Task: estimate the DFT-r2SCAN result for an O vacancy with added 2 H near the interface of SiO2 on relaxed Si0.25Ge0.75(001) (0.0 Å into the amorphous SiO2 from interface 1) (remark: one site in one model; not checked against measurements).
Answer: binding energy (positive if bound) relative to 2 separate atoms of interstitial H 8.6 Å into the Si0.25Ge0.75 (Fermi level at the VBM of Si0.25Ge0.75) 2.60 eV, binding energy (positive if bound) relative to 2 separate atoms of interstitial H 8.6 Å into the Si0.25Ge0.75 (Fermi level at mid-gap of Si0.25Ge0.75) 2.80 eV and binding energy (positive if bound) relative to 2 separate atoms of interstitial H 8.6 Å into the Si0.25Ge0.75 (Fermi level at the CBM of Si0.25Ge0.75) 2.32 eV